DFT results

| formula | theory | remark | result |
|---|---|---|---|
| amorphous Zr71Ti14Al9Hf6 oxide | r2SCAN+rVV10 | a learned potential made the glass | harmonic lattice specific heat C_V at 100 K 0.174 J g⁻¹ K⁻¹; harmonic lattice specific heat C_V at 150 K 0.280 J g⁻¹ K⁻¹; harmonic lattice specific heat C_V at 200 K 0.364 J g⁻¹ K⁻¹; harmonic lattice specific heat C_V at 250 K 0.427 J g⁻¹ K⁻¹; harmonic lattice specific heat C_V at room temperature 0.473 J g⁻¹ K⁻¹; harmonic lattice specific heat C_V at 400 K 0.531 J g⁻¹ K⁻¹ |
| Si0.81Zr0.1B0.09OxNy glass (N/(N+O) = 0.16) | r2SCAN+rVV10 | a learned potential made the glass | harmonic lattice specific heat C_V at 500 K 0.896 J g⁻¹ K⁻¹; harmonic lattice specific heat C_V at 600 K 0.956 J g⁻¹ K⁻¹ |
| Ti0.35Zr0.06Te0.59O2 glass | r2SCAN+rVV10 | a learned potential made the glass | harmonic lattice specific heat C_V at 500 K 0.516 J g⁻¹ K⁻¹; harmonic lattice specific heat C_V at 600 K 0.533 J g⁻¹ K⁻¹ |
| Si0.57Y0.27Zr0.16O1.865 glass | r2SCAN+rVV10 | a learned potential made the glass | harmonic lattice specific heat C_V at 500 K 0.702 J g⁻¹ K⁻¹; harmonic lattice specific heat C_V at 600 K 0.738 J g⁻¹ K⁻¹ |
| Si0.87Mg0.13OxNy glass (N/(N+O) = 0.43) | r2SCAN+rVV10 | a learned potential made the glass | harmonic lattice specific heat C_V at 500 K 0.976 J g⁻¹ K⁻¹; harmonic lattice specific heat C_V at 600 K 1.04 J g⁻¹ K⁻¹ |
| Ta0.62Ba0.15Zr0.13Ge0.1O2.16 glass | r2SCAN+rVV10 | a learned potential made the glass | harmonic lattice specific heat C_V at 500 K 0.373 J g⁻¹ K⁻¹; harmonic lattice specific heat C_V at 600 K 0.386 J g⁻¹ K⁻¹ |
| amorphous C61B19H12N8 at 2.647 g/cm³ | r2SCAN+rVV10 | a learned potential made the glass; the glass is under strong stress | harmonic lattice specific heat C_V at 500 K 1.38 J g⁻¹ K⁻¹; harmonic lattice specific heat C_V at 600 K 1.57 J g⁻¹ K⁻¹ |
| Al0.72Ti0.15Te0.13O1.64 glass | r2SCAN+rVV10 | a learned potential made the glass | harmonic lattice specific heat C_V at 100 K 0.208 J g⁻¹ K⁻¹; harmonic lattice specific heat C_V at 150 K 0.348 J g⁻¹ K⁻¹; harmonic lattice specific heat C_V at 200 K 0.469 J g⁻¹ K⁻¹; harmonic lattice specific heat C_V at 250 K 0.566 J g⁻¹ K⁻¹; harmonic lattice specific heat C_V at room temperature 0.642 J g⁻¹ K⁻¹; harmonic lattice specific heat C_V at 400 K 0.744 J g⁻¹ K⁻¹ |
| Ta0.5Bi0.3Ti0.2O2.1 glass | r2SCAN+rVV10 | a learned potential made the glass | harmonic lattice specific heat C_V at 500 K 0.351 J g⁻¹ K⁻¹; harmonic lattice specific heat C_V at 600 K 0.362 J g⁻¹ K⁻¹ |
| amorphous B50Mg40Si10 oxide | r2SCAN+rVV10 | a learned potential made the glass | harmonic lattice specific heat C_V at 500 K 1.15 J g⁻¹ K⁻¹; harmonic lattice specific heat C_V at 600 K 1.22 J g⁻¹ K⁻¹ |
| Si0.54K0.3B0.16O1.47 glass | r2SCAN+rVV10 | a learned potential made the glass | harmonic lattice specific heat C_V at 500 K 0.948 J g⁻¹ K⁻¹; harmonic lattice specific heat C_V at 600 K 1.00 J g⁻¹ K⁻¹ |
| Sn0.44In0.36W0.2O2.02 glass | r2SCAN+rVV10 | a learned potential made the glass | harmonic lattice specific heat C_V at 100 K 0.155 J g⁻¹ K⁻¹; harmonic lattice specific heat C_V at 150 K 0.225 J g⁻¹ K⁻¹; harmonic lattice specific heat C_V at 200 K 0.279 J g⁻¹ K⁻¹; harmonic lattice specific heat C_V at 250 K 0.319 J g⁻¹ K⁻¹; harmonic lattice specific heat C_V at room temperature 0.349 J g⁻¹ K⁻¹; harmonic lattice specific heat C_V at 400 K 0.389 J g⁻¹ K⁻¹ |
| Si0.8Al0.2OxNy glass (N/(N+O) = 0.71) | r2SCAN+rVV10 | a learned potential made the glass | harmonic lattice specific heat C_V at 500 K 0.967 J g⁻¹ K⁻¹; harmonic lattice specific heat C_V at 600 K 1.04 J g⁻¹ K⁻¹ |
| Si–C–H glass (77 at.% Si, 15 at.% C and 8 at.% H, density 2.190 g/cm³) | r2SCAN+rVV10 | a learned potential made the glass | harmonic lattice specific heat C_V at 100 K 0.279 J g⁻¹ K⁻¹; harmonic lattice specific heat C_V at 150 K 0.457 J g⁻¹ K⁻¹; harmonic lattice specific heat C_V at 200 K 0.595 J g⁻¹ K⁻¹; harmonic lattice specific heat C_V at 250 K 0.696 J g⁻¹ K⁻¹; harmonic lattice specific heat C_V at room temperature 0.769 J g⁻¹ K⁻¹; harmonic lattice specific heat C_V at 400 K 0.862 J g⁻¹ K⁻¹ |
| Al0.7Hf0.23Nb0.07O1.685 glass | r2SCAN+rVV10 | a learned potential made the glass | harmonic lattice specific heat C_V at 100 K 0.158 J g⁻¹ K⁻¹; harmonic lattice specific heat C_V at 150 K 0.263 J g⁻¹ K⁻¹; harmonic lattice specific heat C_V at 200 K 0.355 J g⁻¹ K⁻¹; harmonic lattice specific heat C_V at 250 K 0.429 J g⁻¹ K⁻¹; harmonic lattice specific heat C_V at room temperature 0.486 J g⁻¹ K⁻¹; harmonic lattice specific heat C_V at 400 K 0.564 J g⁻¹ K⁻¹ |
| glassy Al5Co81Nb14 | DFT (r2SCAN) | a learned potential made the glass | harmonic lattice specific heat C_V at 500 K 0.390 J g⁻¹ K⁻¹; harmonic lattice specific heat C_V at 600 K 0.393 J g⁻¹ K⁻¹ |
| Ta0.85W0.15O2.575 glass | r2SCAN+rVV10 | a learned potential made the glass | harmonic lattice specific heat C_V at 500 K 0.351 J g⁻¹ K⁻¹; harmonic lattice specific heat C_V at 600 K 0.364 J g⁻¹ K⁻¹ |
| Se59Si41 glass | r2SCAN+rVV10 | a learned potential made the glass | harmonic lattice specific heat C_V at 100 K 0.228 J g⁻¹ K⁻¹; harmonic lattice specific heat C_V at 150 K 0.290 J g⁻¹ K⁻¹; harmonic lattice specific heat C_V at 200 K 0.332 J g⁻¹ K⁻¹; harmonic lattice specific heat C_V at 250 K 0.359 J g⁻¹ K⁻¹; harmonic lattice specific heat C_V at room temperature 0.377 J g⁻¹ K⁻¹; harmonic lattice specific heat C_V at 400 K 0.398 J g⁻¹ K⁻¹ |
| glassy Co33Fe53Y14 | DFT (r2SCAN) | a learned potential made the glass | harmonic lattice specific heat C_V at 500 K 0.395 J g⁻¹ K⁻¹; harmonic lattice specific heat C_V at 600 K 0.398 J g⁻¹ K⁻¹ |
| Hf0.56La0.44OxNy glass (N/(N+O) = 0.24) | r2SCAN+rVV10 | a learned potential made the glass | harmonic lattice specific heat C_V at 100 K 0.133 J g⁻¹ K⁻¹; harmonic lattice specific heat C_V at 150 K 0.188 J g⁻¹ K⁻¹; harmonic lattice specific heat C_V at 200 K 0.229 J g⁻¹ K⁻¹; harmonic lattice specific heat C_V at 250 K 0.258 J g⁻¹ K⁻¹; harmonic lattice specific heat C_V at room temperature 0.278 J g⁻¹ K⁻¹; harmonic lattice specific heat C_V at 400 K 0.304 J g⁻¹ K⁻¹ |
| As18Ge16P7Se59 glass | r2SCAN+rVV10 | a learned potential made the glass | harmonic lattice specific heat C_V at 500 K 0.330 J g⁻¹ K⁻¹; harmonic lattice specific heat C_V at 600 K 0.332 J g⁻¹ K⁻¹ |
| amorphous Co75P25 | DFT (r2SCAN) | a learned potential made the glass | harmonic lattice specific heat C_V at 100 K 0.233 J g⁻¹ K⁻¹; harmonic lattice specific heat C_V at 150 K 0.326 J g⁻¹ K⁻¹; harmonic lattice specific heat C_V at 200 K 0.379 J g⁻¹ K⁻¹; harmonic lattice specific heat C_V at 250 K 0.410 J g⁻¹ K⁻¹; harmonic lattice specific heat C_V at room temperature 0.429 J g⁻¹ K⁻¹; harmonic lattice specific heat C_V at 400 K 0.450 J g⁻¹ K⁻¹ |
| glassy B28Fe59Mo13 | DFT (r2SCAN) | a learned potential made the glass | harmonic lattice specific heat C_V at 500 K 0.479 J g⁻¹ K⁻¹; harmonic lattice specific heat C_V at 600 K 0.489 J g⁻¹ K⁻¹ |
| In0.5Sn0.29Al0.21O1.645 glass | r2SCAN+rVV10 | a learned potential made the glass | harmonic lattice specific heat C_V at 100 K 0.165 J g⁻¹ K⁻¹; harmonic lattice specific heat C_V at 150 K 0.248 J g⁻¹ K⁻¹; harmonic lattice specific heat C_V at 200 K 0.314 J g⁻¹ K⁻¹; harmonic lattice specific heat C_V at 250 K 0.363 J g⁻¹ K⁻¹; harmonic lattice specific heat C_V at room temperature 0.400 J g⁻¹ K⁻¹; harmonic lattice specific heat C_V at 400 K 0.447 J g⁻¹ K⁻¹ |
| Ge46Se54 glass | r2SCAN+rVV10 | a learned potential made the glass | harmonic lattice specific heat C_V at 100 K 0.228 J g⁻¹ K⁻¹; harmonic lattice specific heat C_V at 150 K 0.273 J g⁻¹ K⁻¹; harmonic lattice specific heat C_V at 200 K 0.294 J g⁻¹ K⁻¹; harmonic lattice specific heat C_V at 250 K 0.305 J g⁻¹ K⁻¹; harmonic lattice specific heat C_V at room temperature 0.312 J g⁻¹ K⁻¹; harmonic lattice specific heat C_V at 400 K 0.319 J g⁻¹ K⁻¹ |
| Nb0.58Si0.35Ti0.07O2.29 glass | r2SCAN+rVV10 | a learned potential made the glass | harmonic lattice specific heat C_V at 100 K 0.216 J g⁻¹ K⁻¹; harmonic lattice specific heat C_V at 150 K 0.328 J g⁻¹ K⁻¹; harmonic lattice specific heat C_V at 200 K 0.418 J g⁻¹ K⁻¹; harmonic lattice specific heat C_V at 250 K 0.488 J g⁻¹ K⁻¹; harmonic lattice specific heat C_V at room temperature 0.543 J g⁻¹ K⁻¹; harmonic lattice specific heat C_V at 400 K 0.621 J g⁻¹ K⁻¹ |
| Sn0.56Hf0.23Al0.21O1.895 glass | r2SCAN+rVV10 | a learned potential made the glass | harmonic lattice specific heat C_V at 100 K 0.146 J g⁻¹ K⁻¹; harmonic lattice specific heat C_V at 150 K 0.223 J g⁻¹ K⁻¹; harmonic lattice specific heat C_V at 200 K 0.285 J g⁻¹ K⁻¹; harmonic lattice specific heat C_V at 250 K 0.333 J g⁻¹ K⁻¹; harmonic lattice specific heat C_V at room temperature 0.369 J g⁻¹ K⁻¹; harmonic lattice specific heat C_V at 400 K 0.416 J g⁻¹ K⁻¹ |
| amorphous Fe71B19P10 | DFT (r2SCAN) | a learned potential made the glass | harmonic lattice specific heat C_V at 500 K 0.522 J g⁻¹ K⁻¹; harmonic lattice specific heat C_V at 600 K 0.531 J g⁻¹ K⁻¹ |
| glassy B12Co75Ga5Mo8 | DFT (r2SCAN) | a learned potential made the glass; some cells are partly ordered | harmonic lattice specific heat C_V at 100 K 0.221 J g⁻¹ K⁻¹; harmonic lattice specific heat C_V at 150 K 0.302 J g⁻¹ K⁻¹; harmonic lattice specific heat C_V at 200 K 0.348 J g⁻¹ K⁻¹; harmonic lattice specific heat C_V at 250 K 0.375 J g⁻¹ K⁻¹; harmonic lattice specific heat C_V at room temperature 0.392 J g⁻¹ K⁻¹; harmonic lattice specific heat C_V at 400 K 0.411 J g⁻¹ K⁻¹ |
| In0.72Ga0.12Sn0.09Zn0.07O1.51 glass | r2SCAN+rVV10 | a learned potential made the glass | harmonic lattice specific heat C_V at 500 K 0.436 J g⁻¹ K⁻¹; harmonic lattice specific heat C_V at 600 K 0.448 J g⁻¹ K⁻¹ |
| Si0.78Al0.22OxNy glass (N/(N+O) = 0.21) | r2SCAN+rVV10 | a learned potential made the glass | harmonic lattice specific heat C_V at 500 K 0.976 J g⁻¹ K⁻¹; harmonic lattice specific heat C_V at 600 K 1.04 J g⁻¹ K⁻¹ |
| Si0.8Al0.2O1.9 glass | r2SCAN+rVV10 | a learned potential made the glass | harmonic lattice specific heat C_V at 100 K 0.260 J g⁻¹ K⁻¹; harmonic lattice specific heat C_V at 150 K 0.414 J g⁻¹ K⁻¹; harmonic lattice specific heat C_V at 200 K 0.544 J g⁻¹ K⁻¹; harmonic lattice specific heat C_V at 250 K 0.653 J g⁻¹ K⁻¹; harmonic lattice specific heat C_V at room temperature 0.744 J g⁻¹ K⁻¹; harmonic lattice specific heat C_V at 400 K 0.883 J g⁻¹ K⁻¹ |